DFT results

grain boundary diffusion of Be along the Σ5 (210)[001] symmetric tilt grain boundary in fcc Rh by r2SCAN (remark: this method missed its lab check) -> Be interstitial/interstitialcy migration energy, [001] direction 1.71 eV, Be interstitial/interstitialcy migration energy, [1-20] direction 2.32 eV